Calculated properties

1. SrSi/H-terminated diamond(001): r2SCAN with HSE06 band edges (remark: this method failed its lab check) electron barrier 2.14 eV, hole barrier 3.16 eV
2. K₃P(0001) with an Al(111) overlayer: r2SCAN+rVV10 with HSE06 band edges (remark: this method failed a lab check: a barrier's change between two metals on one substrate) electron barrier 0.51 eV, hole barrier 0.37 eV